Within optB88-vdW, SnWTe4 in P-6m2 (remark: without LO-TO splitting) is found to have a highest optical phonon frequency at Γ of 218 cm⁻¹.